Computed values

With GGA-PBEsol, we obtain for Sr3CoC3P2N in Pm a ΔE_f of -0.3 eV per atom.
Calculations on a neutral Nb antisite on the Te site (4-fold site) in NbCoTe2 in P3m1 (supercell size: 36 atoms) with vdW-DF2 yield a calculated energy gap between occupied and unoccupied states of 0.000 eV.
With HSE, we obtain for PdAu5Cu4 in Cmmm an atomic volume of 15 A^3/atom.
With r²SCAN, we obtain for a film with its surfaces parallel to the (10-11) planes of Fe3AlGe (film thickness ~8 Å, plane indexed on the ordered lattice, Ga replacing the outermost Al atoms) (remark: doubtful) a work function φ of 4.7 eV.
Calculations on a substitutional Sc impurity at the Hf site in ordered HfGa0.5Al1.5 in R-3m (sublattice concentration 1/8) with PET-OMat-S (machine-learned potential) yield a substitution energy of -0.2 eV.
Calculations on Ca2Rh3As in R-3m with optB88-vdW yield a DOS near E_F (about ±0.4 eV) of 0.553 states/eV per atom.
Calculations on the (110) surface of TiMnPtAl in F-43m (4.2 Å slab) with r²SCAN (remark: doubtful) yield a largest atomic spin magnetic moment of 3.745 μ_B.
Calculations on Cd2ZnWO6 in P21/c with GGA-PBEsol yield a calculated max. energy gap near E_F of 2.365 eV and a calculated energy gap between occupied and unoccupied states of 2.365 eV.
Calculations on the neutral Fe vacancy (site 2 of 3) in ScFe12 in Immm (in the iron-rich limit, using a cell of 26 atoms) with vdW-DF2 (remark: doubtful: it includes the strain energy of another functional's geometry) yield a ΔE_f of 1.4 eV.
Calculations on Cr4AgZnSe8 in F-43m with HISS yield a net spin moment of 0.8 μB/atom.
Calculations on Pd2Te3 in R-3 with DFT-LDA yield a DOS near E_F (about ±0.2 eV) of 0.572 states/eV per atom.
Calculations on a substitutional Mn impurity at the Pt site in TaPtCuZn in F-43m (sublattice concentration 1/8) with HSE yield a DOS near E_F (about ±0.4 eV) of 0.371 states/eV per atom.
Calculations on the (001) surface of MgGaAs in C2 (15.0 Å slab) with HISS+SOC (remark: doubtful: the cells may differ in a second way, such as a distortion that only some of them made, so their differences needn't come from the stated change) yield a calculated band-gap energy of 0.0 eV.
Calculations on the (010) surface of La6PAs5 in C2/m (19.4 Å film) with GAM yield a calculated band-gap energy of 0.0 eV.
Calculations on a freestanding sheet of MgI2 in P3m1 (2 monolayers) with r2SCAN+D3(BJ) yield an electron band mass of 0.40 m_0.
Calculations on a substitutional Pd impurity at the Si site in xifengite (Fe5Si3) (dopant: Pd, 8.33%) with GGA-PBEsol yield a lattice constant a of 6.687 angstrom, a unit cell dimension c of 4.621 angstrom, an average of the 11 shortest interatomic distances from the doping site of 2.521 angstrom and a relative change in volume per atom of 2.471 %.
With HISS, we obtain for ZrSn2S5Se in Cm (remark: doubtful) a m_h* (harmonic average over directions) of 0.428 m_0.
With DFT-LDA, we obtain for a substitutional C impurity at the B site in hR24-WB3 (sublattice concentration 1/24) a DOS near E_F (about ±0.4 eV) of 0.133 states/eV per atom.
With r²SCAN, we obtain for the neutral O vacancy (next to 1 Mn, 1 Sb and 1 Sn) in MnSnSb2O8 in Cmmm (supercell size: 24 atoms) (remark: not the ground state) an average outward displacement of the defect's nearest neighbors of -0.012 angstrom and a displacement d_max of the most displaced host atom of 0.170 angstrom.
Calculations on Pb3Ti2SnO9 in Cm with LAK yield a m_h* (harmonic average over directions) of 0.710 m_0.
With MACE-MPA-0 (machine-learned potential), we obtain for Mn4AlFeCo2C8 in C2 a ΔE_f of 0.4 eV per atom.
With r²SCAN, we obtain for V14PdIr in Pm-3m an atomic volume of 13 A^3/atom.
Calculations on TiB in Pnma with r²SCAN yield a DOS near E_F (about ±0.4 eV) of 0.492 states/eV per atom.
Calculations on the (10-10) surface of BaO in P63/mmc (15.6 Å film) with HSEsol yield a calculated band-gap energy of 2.7 eV. When bulk BaO (Fm-3m) is measured, the band gap is 3.8 eV.